Ba4NaSb3O12 (space group Im-3m, No. 229) | HSE06 hybrid DFT | formation energy from the elements: -2.17 eV atom⁻¹
chalcopyrite cadmium silicon arsenide (space group I-42d, No. 122) | r2SCAN+D4 | static dielectric constant: 13.7